Simulation summary

At the r²SCAN level, amorphous SiSrAlOx (Si:Sr:Al = 86:8:6) (remark: a learned potential made the glass) shows a static relative permittivity of 5.23. At the r2SCAN with HSE06's shift level, amorphous Ge–As–Se (39 at.% Ge, 23 at.% As and 38 at.% Se) (remark: a learned potential made the glass) shows a refractive index (1550 nm) of 3.588. At the r2SCAN+rVV10 level, amorphous Y47Si39Zr14 oxynitride with 5% N (remark: a learned potential made the glass) shows a ρ of 4.245 g/cc, a Young's modulus of 97.0 GPa, an average cation CN of 5.50, a mean bond length ⟨d⟩ of 2.097 angstrom and an energy of formation ΔEf of -3.39 eV/atom. According to r2SCAN with HSE06's shift, amorphous As–Se–S (36 at.% As, 59 at.% Se and 5 at.% S) (remark: a learned potential made the glass) has a refractive index (1550 nm) of 2.896.